Simulation summary

According to DFT-r2SCAN, an O atom (bonded to 2 In, 1 Ga and 1 Zn; 2.94 Å from the defect) at an O vacancy (charge +2; the missing O was bonded to 2 In and 2 Ga; nearest metals Ga at 2.0 Å, Ga at 2.3 Å, In at 2.5 Å, In at 2.5 Å and Ga at 3.0 Å) in a-InGaZnO4 (cooling rate 3 K/ps) (remark: not checked against measurements; a learned potential made the glass; without the cell's charged background, about 0.2 eV higher per unit of positive charge; with the core hole its sign may differ) has an initial-state ΔBE(O 1s) vs. the O mean in the defect-free film of 0.43 eV and an initial-state ΔBE(O 1s) vs. the same atom without the defect of 0.15 eV.